Task: estimate the SevenNet-0 (machine-learned potential) result for BaWO3 [Pm-3m].
Answer: volume per atom 14 Å^3/atom

Task: estimate the PET-OMat-S (machine-learned potential) result for MoCo4Al5 [P4/mmm].
Answer: volume per atom 12 Å^3/atom